{"compound": "HfO2", "space_group": "Pca21", "system": "F on O's site next to Si on Hf's site, charge 0, spin 1/2, on the O site with 3 Hf at a mean 2.10 Å, about C1 symmetry, nucleus: Hf with 7 O at 2.02 to 2.26 Å, 3.39 Å from the atom with the most spin", "method": "HSE06", "remark": "this charge is never the stable one; the electron may be partly the host's own; the isotropic part lacks core polarization", "smallest-magnitude principal value of the ¹⁷⁷Hf hyperfine tensor [MHz]": 14.2, "intermediate-magnitude principal value of the ¹⁷⁷Hf hyperfine tensor [MHz]": 14.5, "principal component of A(¹⁷⁷Hf) with the largest absolute value [MHz]": 17.4}
{"compound": "zircon-type HfSiO4", "system": "Bi at the Hf position, charge 0, spin 1/2, about D2d symmetry, nucleus: Hf with 8 O at 2.09 to 2.26 Å, 6.6 Å from the atom with the most spin, mean of 4 alike", "method": "HSE06", "remark": "the isotropic part lacks core polarization", "smallest-magnitude principal value of the ¹⁷⁷Hf hyperfine tensor [MHz]": 3.16, "intermediate-magnitude principal value of the ¹⁷⁷Hf hyperfine tensor [MHz]": 3.18, "principal component of A(¹⁷⁷Hf) with the largest absolute value [MHz]": 4.15}